- 4H-silicon carbide (P63mc, No. 186), Fe interstitial defect, 4H polytype, charge +1, spin 3/2, about C3v symmetry, nucleus: C with 4 Si at 1.88 to 1.89 Å, 4.99 Å from the atom with the most spin, mean of 3 alike: PBEsol on HSE06 geometries isotropic ¹³C hyperfine coupling a 1.38 MHz, axial ¹³C hyperfine coupling b (A∥ = a + 2b) 0.35 MHz, net spin on the atom (in its Voronoi cell) 0.007 electrons